Simulation summary

Calculations on a Ga atom (bonded to 4 O at 1.80 to 1.90 Å) in reduced-density amorphous InGaZnO4 (ρ = 5.53 g cm⁻³) (defect-free, quenched sample 7) with r²SCAN (remark: such values missed their lab check; a learned potential made the glass) yield a ⁷¹Ga quadrupole coupling constant (C_Q) of 33.8 MHz and an EFG asymmetry parameter η of 0.46.